DFT results

Calculations on triclinic C24H24N10O2Pd in P-1, #2 with r²SCAN+rVV10 yield a hole effective mass along a direction 22° from [110] of 21 m_0.